Computed values

## clean Si(111)-2×2 with adatoms, reaction SiH3CH3(g) → SiH3* + CH3* (dissociative adsorption; SiH3 goes to the Si rest atom and CH3 to the Si adatom) at an adatom and the nearest rest atom (bare Si and bare Si), 1.54 nm² surface cell
transition-state theory on rev-vdW-DF2//r2SCAN+rVV10 results
remark: r2SCAN+rVV10 missed its lab check on barriers
log10(r/s⁻¹) per free site from the gas at 1 Torr and 400 °C: -4.7
log10(r/s⁻¹) per free site from the gas at 1 Torr and 600 °C: -3.3
log10(r/s⁻¹) per free site from the gas at 1 Torr and 800 °C: -2.3
log10(r/s⁻¹) per free site from the gas at 1 Torr and 1000 °C: -1.6
log10 of the first-order rate constant in s⁻¹ for barrier crossing from the adsorbed state at 400 °C: 1.9
log10 of the first-order rate constant in s⁻¹ for barrier crossing from the adsorbed state at 600 °C: 3.9

## α-cristobalite SiO₂(101) with 4.9 single Si-OH groups per nm², reaction O-SiH3* + O3 → O-SiH2(OOOH)* (oxidant's insertion; following O-H* + SiH3(NiPr2) → O-SiH3* + HNiPr2; the grafted Si is bonded to one O of the surface), surface cell area 1.63 nm²
transition-state theory on RPBE//r2SCAN+rVV10 results
remark: not checked against measurements; one determinant describes ozone poorly
log10(rate/s⁻¹) per free site from the gas at 1 Torr, 100 °C: -3.4
log10(rate/s⁻¹) per free site from the gas at 1 Torr, 200 °C: -2.2
log10(rate/s⁻¹) per free site from the gas at 1 Torr, 300 °C: -1.4
log10(rate/s⁻¹) per free site from the gas at 1 Torr, 400 °C: -0.8